First-principles data

compound	space group	case	method	remark	conduction-band effective mass [m_e]
RaGa2Br6	R3	-	mTASK	doubtful	3.66
rhombohedral Ge6SnSe8	R-3	sheet, 2 layers	HISS	-	0.43
rhombohedral CaMgSbI	R-3m	sheet, 2 layers	r2SCAN+D3(BJ)-ATM+SOC	-	0.27
orthorhombic InGaS2Se	Cmc21	-	r2SCAN+D3(BJ)	-	0.21
trigonal SnPt3S8	P-3m1	-	DFT-LDA	-	0.41
rhombohedral MgAl2HfO6	R3	-	DFT (PBEsol)	-	0.62
Sc4Te3SeCl4	Fmm2	-	SG4	-	1.48
rhombohedral HfPt2S6	R-3	-	HSE06+D3	-	1.04
triclinic Ag2ZnSiS2Se2	P1	-	HSE06 hybrid DFT	-	0.19
triclinic MgGaAlS3Te	P1	-	mBJ	doubtful	0.39
orthorhombic TiSiO4	Pmmm	-	revTPSS	doubtful	1.09
trigonal PbZnTe2	P3m1	sheet, 1 layer	DFT (PBEsol)	-	0.11
orthorhombic TeSO4	Ima2	-	r2SCAN meta-GGA	-	0.64
rhombohedral Ca2SCl2	R-3m	-	rev-vdW-DF2	-	0.81
tetragonal ordered Mg0.4Cd0.2Zn0.4S	I-4m2	-	DFT (PBEsol)	-	0.20
SnCdHg2S4	I-4	-	r2SCAN meta-GGA	-	0.40
trigonal PoBiBr	P3m1	-	MS0	-	0.13
orthorhombic Cu4Cd2TiSnSe4Te4	Amm2	-	r2SCAN meta-GGA	-	0.12
monoclinic LuSc3H4O4Se4	Cm	-	DFT (PBEsol)	-	1.18
orthorhombic ordered In0.75Ga0.25Sb0.5As0.5	Amm2	-	HSE06 hybrid DFT	-	0.03
CsKLi2Cd2O4	Cm	-	mBJ	-	0.50
Be2Zn2Te3Se	Pm	-	DFT (PBEsol)	-	0.34
Mg2Ge3O8	C2/m	-	WC	-	0.31
CsRb2Ag3As2	R-3m	-	WC	-	0.27